compound	case	method	remark	out-of-plane electric field in the film (negative when opposite to the polarization) [MV/cm]
wurtzite-type AlN(0001) layer contacted on both sides by grounded CoSi2(110) electrodes	8 cation planes thick, fluorite-type CoSi2 strained to fit the film, abrupt single-domain model	RPBE on r2SCAN+rVV10 geometries	not checked against measurements	6.1
metal-ferroelectric-metal stack of (111)-oriented Pca2_1 HfO2 and V-terminated VN(111) at zero bias	6 cation planes thick, rock-salt VN strained to fit the film, abrupt single-domain model, polarization counted from cubic fluorite	PBEsol on r2SCAN+rVV10 geometries	not checked against measurements; the electrode is strained by up to 7.3%; an electrode reconstructed	1.0
a shorted capacitor of tetragonal (P4mm) PbTiO3 (001) between SrO-ended SrRuO3(001) electrodes	17 cation planes thick, ending in TiO2, cubic perovskite SrRuO3 strained to fit the film, abrupt single-domain model, with Al in place of all the outermost cations at its top interface, polarized toward the top interface	r2SCAN+rVV10	not checked against measurements; carriers spilled into the film in r2SCAN+rVV10, so barriers and fields reflect a pinned band edge, not the interface	-3.0
wurtzite Al0.67Sc0.33N(0001) sandwiched between short-circuited Ti(0001) electrodes	8 cation planes thick, ordered alloy with zigzag chains of the rarer cation, hcp Ti strained to fit the film, single domain	PBEsol on r2SCAN+rVV10 geometries	not checked against measurements; an electrode reconstructed; an interface reacted	1.2
short-circuited Mo(110)/Hf0.5Zr0.5O2(001)/Mo(110) capacitor with a polar Pca2_1 film	8 cation planes thick, ordered alloy, bcc Mo strained to fit the film, abrupt single-domain model, polarization counted from cubic fluorite, with Al in place of all the outermost cations and 1/2 O removed for each outermost cation at its top interface, polarized toward the top interface	RPBE on r2SCAN+rVV10 geometries	not checked against measurements	-3.0
short-circuited Ru(0001)/Hf0.5Zr0.5O2(111)/Ru(0001) capacitor with a polar Pca2_1 film	6 cation planes thick, ordered alloy, hcp Ru strained to fit the film, abrupt single-domain model, polarization counted from cubic fluorite, with Si in place of all the outermost cations at its top interface, polarized away from the top interface	RPBE on r2SCAN+rVV10 geometries	not checked against measurements; the film became distorted at an interface	1.8
ferroelectric orthorhombic (Pca2_1) Hf0.5Zr0.5O2(111) sandwiched between short-circuited Pd(111) electrodes	6 cation planes thick, ordered alloy, fcc Pd strained to fit the film, abrupt single-domain model, polarization counted from cubic fluorite	TASK on r2SCAN+rVV10 geometries	not checked against measurements	-1.2
short-circuited W(110)/Hf0.5Zr0.5O2(001)/W(110) capacitor with a polar Pca2_1 film	8 cation planes thick, ordered alloy, bcc W strained to fit the film, abrupt single-domain model, polarization counted from cubic fluorite, with Y in place of all the outermost cations and 1/2 O removed for each outermost cation at its top interface, polarized away from the top interface	LDA on r2SCAN+rVV10 geometries	not checked against measurements	-3.4
a shorted capacitor of wurtzite GaN (0001) between Zr-ended ZrN(111) electrodes	8 cation planes thick, rock-salt ZrN strained to fit the film, abrupt single-domain model	RPBE on r2SCAN+rVV10 geometries	not checked against measurements; carriers spilled into the film in r2SCAN+rVV10, so barriers and fields reflect a pinned band edge, not the interface	8.6
a shorted capacitor of polar (Pca21) Hf0.5Zr0.5O2 (001) between Si-ended CoSi2(001) electrodes	8 cation planes thick, ordered alloy, fluorite-type CoSi2 strained to fit the film, abrupt single-domain model, polarization counted from cubic fluorite	PBEsol in Quantum ESPRESSO on r2SCAN+rVV10 geometries	not checked against measurements; the electrode is strained by up to 5.1%	-0.4
a shorted capacitor of wurtzite AlN (0001) between N-ended HfN(111) electrodes	8 cation planes thick, rock-salt HfN strained to fit the film, abrupt single-domain model	RPBE on r2SCAN+rVV10 geometries	not checked against measurements	9.0
metal-ferroelectric-metal stack of (001)-oriented Pca2_1 HfO2 and Si-terminated MoSi2(001) at zero bias	8 cation planes thick, tetragonal MoSi2 strained to fit the film, abrupt single-domain model, polarization counted from cubic fluorite	r2SCAN+rVV10	not checked against measurements	3.9
metal-ferroelectric-metal stack of (001)-oriented Pca2_1 ZrO2 and Si-terminated CoSi2(001) at zero bias	8 cation planes thick, fluorite-type CoSi2 strained to fit the film, abrupt single-domain model, polarization counted from cubic fluorite	LDA on r2SCAN+rVV10 geometries	not checked against measurements	0.0
T-phase (P4mm) BaTiO3 (001) layer between two grounded Pt (001) contacts	9 cation planes thick, ending in BaO, fcc Pt strained to fit the film, abrupt single-domain model	TASK on r2SCAN+rVV10 geometries	not checked against measurements; the film is so thin that its interfaces distort its middle	1.8
metal-ferroelectric-metal stack of (111)-oriented Pca2_1 Hf0.5Zr0.5O2 and N-terminated VN(111) at zero bias	6 cation planes thick, ordered alloy, rock-salt VN strained to fit the film, abrupt single-domain model, polarization counted from cubic fluorite	r2SCAN+rVV10	not checked against measurements; the electrode is strained by up to 6.9%; an electrode reconstructed	-1.0
a shorted capacitor of polar (Pca21) Hf0.5Zr0.5O2 (001) between Ti-ended TiN(111) electrodes	8 cation planes thick, ordered alloy, rock-salt TiN strained to fit the film, abrupt single-domain model, polarization counted from cubic fluorite, with 1/2 O added for each outermost cation at its top interface, polarized toward the top interface	RPBE on r2SCAN+rVV10 geometries	not checked against measurements	-2.2
P4mm BaTiO3(001) slab between two SrO-terminated SrRuO3(001) electrodes held at the same potential	17 cation planes thick, ending in TiO2, cubic perovskite SrRuO3 strained to fit the film, abrupt single-domain model, with Hf in place of all the outermost cations at its top interface, polarized toward the top interface	LDA on r2SCAN+rVV10 geometries	not checked against measurements; a band edge may be pinned at the Fermi level	-2.2
shorted MIM capacitor with a wurtzite Al0.67Sc0.33N(0001) dielectric and Al(111) electrodes	8 cation planes thick, ordered alloy with zigzag chains of the rarer cation, fcc Al strained to fit the film, abrupt single-domain model, with 1/3 F added for each outermost cation at its top interface, polarized toward the top interface	LDA on r2SCAN+rVV10 geometries	not checked against measurements; an electrode reconstructed	-0.6
T-phase (P4mm) BaTiO3 (001) layer between two grounded Rh (001) contacts	16 cation planes thick, ending in TiO2 below and BaO above, fcc Rh strained to fit the film, abrupt single-domain model, polarized toward the top interface, reached by spontaneous reversal from the opposite polarity	PBEsol on r2SCAN+rVV10 geometries	not checked against measurements	0.9
shorted MIM capacitor with a wurtzite GaN(0001) dielectric and Cr(110) electrodes	8 cation planes thick, bcc Cr strained to fit the film, single domain	PBEsol on r2SCAN+rVV10 geometries	not checked against measurements; an interface reacted; sensitive to spin; carriers spilled into the film in r2SCAN+rVV10, so barriers and fields reflect a pinned band edge, not the interface	7.8
short-circuited TiN(111)/Zn0.67Mg0.33O(0001)/TiN(111) capacitor with a wurtzite film and N-terminated electrodes	8 cation planes thick, ordered alloy with zigzag chains of the rarer cation, rock-salt TiN strained to fit the film, abrupt single-domain model	LDA on r2SCAN+rVV10 geometries	not checked against measurements; the electrode is strained by up to 6.1%; an electrode reconstructed; a band edge is near the Fermi level in r2SCAN+rVV10, so carriers may spill into the film	3.7
zero-bias junction of FE Hf0.5Zr0.5O2(001) (Pca2_1) with Mo-terminated MoN(0001) on both sides	8 cation planes thick, ordered alloy, NiAs-type MoN strained to fit the film, abrupt single-domain model, polarization counted from cubic fluorite	TASK on r2SCAN+rVV10 geometries	not checked against measurements; the electrode is strained by up to 8.1%	4.6
T-phase (P4mm) KNbO3 (001) layer between two grounded Al (001) contacts	16 cation planes thick, ending in NbO2 below and KO above, fcc Al strained to fit the film, abrupt single-domain model, polarized away from the top interface	PBEsol on r2SCAN+rVV10 geometries	not checked against measurements; an electrode reconstructed; sensitive to the k-mesh; carriers spilled into the film in r2SCAN+rVV10, so barriers and fields reflect a pinned band edge, not the interface	-1.1
short-circuited NiSi2(001)/AlN(0001)/NiSi2(001) capacitor with a wurtzite film and Si-terminated electrodes	8 cation planes thick, fluorite-type NiSi2 strained to fit the film, abrupt single-domain model	LDA on r2SCAN+rVV10 geometries	not checked against measurements; an electrode reconstructed	3.7